Crystal & Symmetry & Case & experiment & Functional & Remark & Result \\
\hline
rhombohedral Al$_{3}$In$_{4}$P$_{4}$As$_{3}$ & R3m, No. 160 & at 0.5 GPa & - & r2SCAN meta-GGA & - & m$_{h}$* (harmonic average over directions) 0.280 m_e \\
monoclinic WSrBa$_{2}$S$_{6}$ & C2/m, No. 12 & - & - & DFT (PBEsol) & doubtful & m$_{h}$* (harmonic average over directions) 0.385 m_e \\
monoclinic Y$_{4}$OTe$_{5}$ & C2/m, No. 12 & - & - & r2SCAN meta-GGA & doubtful: it relaxed to a cell whose proportions differ from the given one's by over 8% & m$_{h}$* (harmonic average over directions) 0.353 m_e \\
orthorhombic Ga$_{5}$InP$_{6}$ & Pmm2, No. 25 & +2.25% shear strain between [100] and [010] & - & DFT (PBEsol) & - & m$_{h}$* (harmonic average over directions) 0.219 m_e; energy relative to the unstrained structure 1.121 meV/atom; τ 0.759 GPa \\
triclinic C$_{3}$H$_{3}$N$_{7}$O$_{3}$ & P$\bar{1}$, No. 2 & - & - & r2SCAN+D3(BJ) & doubtful & m$_{h}$* (harmonic average over directions) 3.976 m_e \\
GeBr4 & I-42m & at 3 GPa & - & r2SCAN+D3(BJ)-ATM & doubtful & m$_{h}$* (harmonic average over directions) 0.827 m_e \\
tetragonal CS$_{2}$ & P4$_{2}$/mnm, No. 136 & +0.75% biaxial strain in the (001) plane & - & DFT-LDA & doubtful & m$_{h}$* (harmonic average over directions) 0.998 m_e \\
trigonal Se & P3$_{1}$21, No. 152 & +3% uniaxial strain along [11-20] & unstrained Se (trigonal, P3121): hole mass 1.4 m_e (density-of-states) & MS2 & doubtful & m$_{h}$* (harmonic average over directions) 0.434 m_e \\
Mg2Zn2SSe2Te & Amm2 & - & - & v2-sregTM & - & m$_{h}$* (harmonic average over directions) 0.364 m_e \\
tetragonal Mg$_{4}$CsSbAs$_{2}$ & P4/mmm, No. 123 & - & - & mBEEF & - & m$_{h}$* (harmonic average over directions) 1.279 m_e \\
orthorhombic NbCs$_{3}$O$_{4}$ & Imm2, No. 44 & -0.75% biaxial strain in the (001) plane & - & r2SCAN meta-GGA & doubtful & m$_{h}$* (harmonic average over directions) 4.971 m_e \\
pyrite-type SnO2 & Pa-3 & - & - & r2SCAN meta-GGA & - & m$_{h}$* (harmonic average over directions) 2.192 m_e \\
monoclinic Ga$_{3}$Al$_{2}$N$_{3}$As$_{2}$ & C2, No. 5 & +1.5% biaxial strain in the (001) plane & - & r2SCAN meta-GGA & doubtful & m$_{h}$* (harmonic average over directions) 0.363 m_e \\
rhombohedral C$_{4}$Cl$_{3}$CoO$_{4}$Pb & R3, No. 146 & on the lattice of C4Cl3CoO4Ge & - & rVV10 & doubtful & m$_{h}$* (harmonic average over directions) 4.326 m_e \\
orthorhombic Al$_{3}$Ga$_{2}$PAs$_{4}$ & Imm2, No. 44 & on the lattice of In2Al3PAs4 & - & r2SCAN meta-GGA & - & m$_{h}$* (harmonic average over directions) 0.199 m_e \\
monoclinic AuLiH$_{2}$S$_{2}$ & Pm, No. 6 & at 12 GPa & - & optB86b-vdW & - & m$_{h}$* (harmonic average over directions) 0.364 m_e \\